crystal; symmetry; functional; colour parameter L*; CIE a*; CIELAB yellow-blue coordinate b*; chroma C*
Mg₃Au₂In₃; P-62m, #189; r2SCAN; 93; 1; 1; 1
Ni₁₂InSb₃; P4/mmm, #123; r2SCAN; 82; 1; 12; 12
TbRh₃B₂; P6/mmm, #191; r2SCAN; 78; 2; 6; 7
Pd₂AgTl; P4/mmm, #123; r2SCAN; 83; -2; 6; 7
MgGaAl6; Amm2; r2SCAN; 95; -1; -1; 1
Ge₃Se₄; C2/m, #12; r2SCAN; 71; -1; -2; 2
LaAl₂; P6₃/mmc, #194; r2SCAN; 84; -1; 0.00; 1
PdHg; P2₁3, #198; r2SCAN; 77; 3; 6; 6
HfTaNiP; P2₁/m, #11; r2SCAN; 73; 3; 1; 3
Mg₆Ir₇Al₁₆; Fm-3m, #225; r2SCAN; 77; -3; 9; 9
LaCu₃Zn₂; Cmmm, #65; r2SCAN; 82; 6; 11; 12
CuTe₂; P-3m1, #164; r2SCAN+rVV10; 93; -1; 3; 3
Y₃MgRhIr₂In₂; Amm2, #38; r2SCAN; 77; 0.00; -1; 1
Zr₅SnP₂; I4/mcm, #140; r2SCAN; 74; 1; 3; 3
ZrInSn₂; P4/mmm, #123; r2SCAN; 84; 0.00; 7; 7
Pt9CuSb2; P4/mmm; r2SCAN; 83; 1; 0.00; 1